1. V2Pt2Se5Te3 (P3m1), on the lattice of Ta2Pt2Se5Te3: optB88-vdW spin polarisation near the Fermi level 65.08 %, largest spin moment on one atom 1.555 μB
2. CaY₃Zn₈ (R3m, #160): PET-OMAD-S (machine-learned potential) formation energy -0.34 eV/atom
3. SrNi₂O₆ (P3̄1m, #162), on the lattice of SrPt2O6: PBEsol density of states within about 0.2 eV of the Fermi level 0.866 states/eV per atom, spin polarisation near the Fermi level -93.45 %, shear modulus (Hill average) 31.02 GPa, Young's modulus (Hill average) 76.07 GPa, elastic constant C11 115.0 GPa, elastic constant C12 30.18 GPa
4. SnGeSe₄ (P4̄2c, #112): r2SCAN shear modulus (Hill average) 10.70 GPa, Young's modulus (Hill average) 27.89 GPa, elastic constant C11 38.36 GPa, elastic constant C12 7.12 GPa, elastic constant C13 24.01 GPa
5. Ag₃Cu₃P₂S₈ (P1, #1): r2SCAN hole mass (harmonic mean over directions) 0.819 m_e
6. SrCa₂Cr₃Ni₃P₆ (F222, #22), at 6 GPa: r2SCAN theoretical band gap 0.00 eV
7. Nb3Au2 (I4/mmm), +3% uniaxial strain along [001], other dimensions held: LAK density of states within about 0.2 eV of the Fermi level 0.686 states/eV per atom
8. TaMoW2 (Fm-3m): vdW-DF2 bulk modulus 235 GPa